DFT results

a-InGaZnO<sub>4</sub> model prepared by cooling at 3 K/ps, In atom (neighbours O at 2.10, 2.12, 2.16, 2.23, 2.24 and 2.41 Å; nearest metal Zn at 2.95 Å; 4.71 Å from the defect) at an O vacancy (charge +1; the missing O was bonded to 1 Ga and 3 Zn; nearest metals Ga at 1.8 Å, Zn at 2.1 Å, Zn at 2.9 Å, Zn at 3.1 Å and Ga at 3.3 Å) | HSE06 on r²SCAN geometries (remark: not checked against measurements; a learned potential made the glass; it may ionize in a larger cell; this method's Ga and In couplings were 30 to 70% too small in two measured radicals; the isotropic part lacks core polarization; this form is never the stable one in HSE06) | isotropic ¹¹⁵In hyperfine coupling: 50.3 MHz | principal ¹¹⁵In hyperfine value (smallest in size): 49.3 MHz | principal ¹¹⁵In hyperfine value (middle in size): 49.6 MHz | principal ¹¹⁵In hyperfine value (largest in size): 52.2 MHz
amorphous In-Ga-O with In:Ga = 1:1, In atom (neighbours O at 2.03, 2.08, 2.09, 2.20 and 2.30 Å; nearest metal Ga at 3.22 Å; 5.12 Å from the defect) at an O vacancy (charge +1; the missing O was bonded to 3 Ga; nearest metals Ga at 1.8 Å, Ga at 2.0 Å, Ga at 2.5 Å, In at 3.4 Å and Ga at 3.9 Å) | LAK on r²SCAN geometries (remark: not checked against measurements; a learned potential made the glass; it may ionize in a larger cell; the isotropic part lacks core polarization; this form is never the stable one in HSE06) | isotropic ¹¹⁵In hyperfine coupling: 235 MHz | principal ¹¹⁵In hyperfine value (smallest in size): 231 MHz | principal ¹¹⁵In hyperfine value (middle in size): 232 MHz | principal ¹¹⁵In hyperfine value (largest in size): 243 MHz